AsAu5Y [P4/mmm, No. 123] | MACE-MPA-0 (machine-learned potential) (remark: without LO-TO splitting) | highest zone-center phonon: 146 cm-1
ordered Mg0.5Hg0.25Zn0.25Te [P3m1, No. 156] | r2SCAN meta-GGA | calculated band gap: 1.11 eV
omega-titanium, +1.5% uniaxial strain along [0001] | DFT (PBEsol) | lowest optical phonon at the zone centre (negative if imaginary): 129.0 cm⁻¹
PtCu3 [Pm-3m], +2.4% biaxial strain in the (001) plane, other dimensions held | DFT-LDA | calculated band gap: 0.00 eV [experimental value: unstrained PtCu3 (ordered L1_2, Pm-3m): band gap 0 eV (metallic, no gap)]
Au3NbSeTe3 [R3m, No. 160] | DFT (PBEsol) | volume: 28.9 Å³/atom
Mn2RuSc2Sn [C2/m, No. 12] | HISS | calculated band gap: 0.00 eV
AgInMgTe3 [Cm, No. 8], on the lattice of MgAgGaTe3 | HSE06 hybrid DFT | calculated smallest direct gap: 1.389 eV
BaBi2CaZn [Cmc21, No. 36], +1.5% biaxial strain in the (001) plane, other dimensions held | HSE12 | calculated smallest direct gap: 0.574 eV